We ran HSE06 on K replacing Rb in Rb₄Mg₃H₁₀ (rubidium magnesium hydride) [No. 64] (8f (0, 0.04, 0.36)) and found that its transition level ε(+2/0) measured from the VBM is 1.51 eV and its transition level ε(+2/0) measured down from the CBM is 2.95 eV.
When Ga on Sb's site in zinc-blende GaSb [F-43m] is calculated with HSE06 (remark: Ga_Sb(0) may not be converged; Ga_Sb(-1) may not be converged), the transition level ε(0/-1) measured from the VBM is 0.09 eV and the transition level ε(0/-1) measured down from the CBM is 0.67 eV.
When a $\mathrm{Se_{Si}}$ center in diamond cubic silicon is calculated with r²SCAN with HSE06 band edges (remark: further charges may be stable), the transition level ε(+2/+1) measured from the VBM is 0.43 eV, the transition level ε(+2/+1) measured down from the CBM is 0.72 eV, the transition level ε(+1/0) measured from the VBM is 0.86 eV and the transition level ε(+1/0) measured down from the CBM is 0.28 eV. Experimentally, Si (Fd-3m) has a defect level below the conduction band of 0.3 eV (for Se, double donor, D0 to D+, DLTS), a defect level below the conduction band of 306.63 meV (single crystal, for Se, double donor, 0/+, isolated tetrahedral, 1s(A1) ground state) and a defect level below the conduction band of 306.7 meV (for Se, donor, optical ionisation energy).
When interstitial Au in α-quartz SiO2 [P3221] is calculated with DD-RSH-CAM (remark: further charges may be stable), the transition level ε(+3/+2) measured from the VBM is 0.29 eV, the transition level ε(+3/+2) measured down from the CBM is 10.65 eV, the transition level ε(+2/+1) measured from the VBM is 2.49 eV, the transition level ε(+2/+1) measured down from the CBM is 8.46 eV, the transition level ε(+1/-1) measured from the VBM is 7.40 eV and the transition level ε(+1/-1) measured down from the CBM is 3.54 eV.
When a $\mathrm{N_{Te}}$ center in chalcopyrite lithium aluminum telluride is calculated with HSE06 (remark: further charges may be stable), the transition level ε(0/-1) measured from the VBM is 0.32 eV and the transition level ε(0/-1) measured down from the CBM is 2.76 eV.
We ran DD-RSH-CAM on P on O's site in cubic Sc2O3 [Ia-3] (remark: further charges may be stable) and found that its transition level ε(+3/+1) measured from the VBM is 3.44 eV, its transition level ε(+3/+1) measured down from the CBM is 3.85 eV, its transition level ε(+1/-1) measured from the VBM is 4.52 eV and its transition level ε(+1/-1) measured down from the CBM is 2.77 eV.
When Al on Mg's site in Ba2MgBi2 [Cmc21] is calculated with HSE06, the transition level ε(+1/0) measured from the VBM is 0.95 eV and the transition level ε(+1/0) measured down from the CBM is 0.00 eV.
When a $\mathrm{Ta_{In}}$ center in Sr$_{2}$InTaO$_{6}$ [C2/m] is calculated with r²SCAN with HSE06 band edges, the transition level ε(+2/+1) measured from the VBM is 4.88 eV, the transition level ε(+2/+1) measured down from the CBM is 0.84 eV, the transition level ε(+1/0) measured from the VBM is 5.08 eV, the transition level ε(+1/0) measured down from the CBM is 0.65 eV, the transition level ε(0/-1) measured from the VBM is 5.13 eV and the transition level ε(0/-1) measured down from the CBM is 0.59 eV.
We ran HSE06 on a $\mathrm{V_{Ba}}$ center in ordered Ba$_{0.5}$Sr$_{0.5}$O [R-3m] and found that its transition level ε(0/-2) measured from the VBM is 0.76 eV and its transition level ε(0/-2) measured down from the CBM is 3.24 eV.
We ran HSE06 on a $\mathrm{Si_{i}}$ center in molybdenite (molybdenum disulfide) [P6$_{3}$/mmc] (remark: further charges may be stable) and found that its transition level ε(+2/+1) measured from the VBM is 0.84 eV, its transition level ε(+2/+1) measured down from the CBM is 0.61 eV, its transition level ε(+1/-2) measured from the VBM is 1.07 eV and its transition level ε(+1/-2) measured down from the CBM is 0.38 eV.
When a $\mathrm{Se_{i}}$ center in ordered Cd$_{0.5}$Zn$_{0.5}$Se [R3m] is calculated with HSE06, the transition level ε(+1/0) measured from the VBM is 0.21 eV and the transition level ε(+1/0) measured down from the CBM is 1.51 eV.
When interstitial H in YSc3Se6 [P21/m] is calculated with r²SCAN with HSE06 band edges, the transition level ε(+1/0) measured from the VBM is 1.14 eV and the transition level ε(+1/0) measured down from the CBM is 0.03 eV.